Simulation summary

beta-Si3N4 (#176), silicon on the nitrogen site next to a boron-for-silicon substitution, on N bonded to 3 Si at 1.74 Å on average, magnetization 1 μB per cell at charge -1 and 0 μB per cell at charge -2, not the lowest-energy form at charge -1
functional: HISS
remark: one charge is never the lowest (negative U); the same atoms are lower as another defect; this method missed its lab check
transition level above valence band (-1/-2): 4.24 eV
transition level below conduction band (-1/-2): 2.39 eV